First-principles data

r²SCAN+U predicts that GdY3Fe4O12 (Pm, #6) (remark: the magnetic order is undecided) has a maximum local magnetic moment of 6.85 μ_B, a saturation magnetisation μ_0M_s of 0.36 T and a ferromagnetic stabilization energy relative to the lowest competing magnetic order of -168 meV per magnetic atom.
r2SCAN predicts that Ti3N (R-3c, #167) has a crystal elongation from the Wulff construction of 1.1, a flatness of the crystal's equilibrium form of 1, a mean specific surface energy of the Wulff polyhedron of 2.31 J m-2, an E_f of a 5 nm nanoparticle of -0.816 eV/atom and a Wulff crystal sphericity of 0.96.
r2SCAN gives beta-Rb2CO3 (Pnma, #62) a STH level depth of 1.87 eV and an EST (hole) of 0.845 eV.
HSE06 gives Cu2MgSiTeSe3 (Cm) a calculated direct band gap of 1.82 eV.